Computed values

With r2SCAN+rVV10, we obtain for the (0001) surface of Rh7Ni2 [P-31m] (12.8 Å film) a density of states within about 0.2 eV of the Fermi level of 1.176 states/eV per atom, a spin polarisation near the Fermi level of -8.81 % and a largest spin moment on one atom of 1.071 μB.

Calculations on the Al$_5$Co$_2$Ta(100) surface [I4/mmm] (7.8 Å film) with r2SCAN+rVV10 yield a density of states within about 0.2 eV of the Fermi level of 0.736 states/eV per atom.

With r2SCAN+D3(BJ)-ATM, we obtain for Ag3Cu [R-3m] a density of states within about 0.2 eV of the Fermi level of 0.261 states/eV per atom.

With BLYP, we obtain for the CrW(001) surface [Imma] (12.8 Å film) a density of states within about 0.2 eV of the Fermi level of 0.837 states/eV per atom.

Calculations on the Ga$_2$ZnAu$_2$(0001) surface [P$\bar{3}$m1] (15.8 Å film) with PBEsol yield a density of states within about 0.2 eV of the Fermi level of 0.331 states/eV per atom.

Calculations on the Cu$_7$Ag(100) surface [I4/mmm] (5.5 Å film) with HSE06 yield a density of states within about 0.2 eV of the Fermi level of 0.247 states/eV per atom.

With LDA, we obtain for the (010) surface of Rh5Sn [C2/m] (5.8 Å film) a density of states within about 0.2 eV of the Fermi level of 1.703 states/eV per atom.

With PBEsol, we obtain for the AlGa$_2$Sr$_2$(010) surface [C2/m] (4.6 Å film) (remark: doubtful) a density of states within about 0.2 eV of the Fermi level of 0.601 states/eV per atom.

Calculations on the Al$_5$NiCo$_2$(100) surface [I4mm] (7.9 Å film) with v2-sregTM yield a density of states within about 0.2 eV of the Fermi level of 0.533 states/eV per atom.

With r2SCAN, we obtain for the Ga$_3$CuLa(100) surface [I4mm] (6.4 Å film) (remark: doubtful) a density of states within about 0.2 eV of the Fermi level of 0.434 states/eV per atom.

Calculations on the Rh$_2$Sc$_7$Se$_2$(010) surface [Imm2] (21.0 Å film) with HSE06 yield a density of states within about 0.2 eV of the Fermi level of 0.493 states/eV per atom.

Calculations on the Bi$_3$AsSe$_2$(010) surface [C2/c] (20.7 Å film) with PBEsol yield a density of states within about 0.2 eV of the Fermi level of 0.519 states/eV per atom.

With HSE06, we obtain for the ScS(10$\bar{1}$0) surface [P6$_3$/mmc] (6.1 Å film) a density of states within about 0.2 eV of the Fermi level of 0.402 states/eV per atom.

With optB88-vdW, we obtain for a (001) film of BaIr4In6 (about 10 Å thick (on the ordered crystal's own axes), with Al for the outermost In) a density of states within about 0.2 eV of the Fermi level of 0.675 states/eV per atom.

Calculations on the AlMn$_4$C$_2$As(11$\bar{2}$0) surface [P$\bar{6}$m2] (5.8 Å film) with r2SCAN yield a density of states within about 0.2 eV of the Fermi level of 0.448 states/eV per atom, a spin polarisation near the Fermi level of -15.50 % and a largest spin moment on one atom of 3.030 μB.

With HSE06, we obtain for the AgPd$_2$La$_3$(11$\bar{2}$0) surface [R$\bar{3}$c] (3.8 Å film) (remark: doubtful: the cell's symmetry or starting geometry may have kept it from a lower structure) a density of states within about 0.2 eV of the Fermi level of 0.633 states/eV per atom.

Calculations on RuCo2Ni2 [C2/m] with HSE12s yield a density of states within about 0.2 eV of the Fermi level of 0.361 states/eV per atom, a spin polarisation near the Fermi level of -33.84 % and a largest spin moment on one atom of 2.353 μB.

With r2SCAN+SOC, we obtain for the Pt$_2$LaSrAs$_2$(11$\bar{2}$0) surface [P$\bar{3}$m1] (4.3 Å film) a density of states within about 0.2 eV of the Fermi level of 0.307 states/eV per atom.

Calculations on the (11-20) surface of MgTi2C [R3m] (4.6 Å film) with LDA yield a density of states within about 0.2 eV of the Fermi level of 1.042 states/eV per atom.

With HSE06, we obtain for the GaAg$_2$BaGe(100) surface [P4/nmm] (6.8 Å film) (remark: doubtful) a density of states within about 0.2 eV of the Fermi level of 0.439 states/eV per atom.

With r2SCAN, we obtain for a (100)-oriented slab of AuNb$_2$ (about 8 Å thick) (remark: doubtful: the average over energy may be far from the value at the Fermi level itself, and can even change the other way) a density of states within about 0.2 eV of the Fermi level of 0.690 states/eV per atom.

With PBEsol, we obtain for the VTaSi(001) surface [Pnma] (3.9 Å film) a density of states within about 0.2 eV of the Fermi level of 0.773 states/eV per atom.

With vdW-DF-C09, we obtain for the Ag$_3$O$_4$(010) surface [P2$_1$/c] (4.6 Å film) a density of states within about 0.2 eV of the Fermi level of 0.872 states/eV per atom.

Calculations on the (110) surface of Au4Al3 [I4/mmm] (12.2 Å film) with PBEsol (remark: doubtful) yield a density of states within about 0.2 eV of the Fermi level of 0.308 states/eV per atom.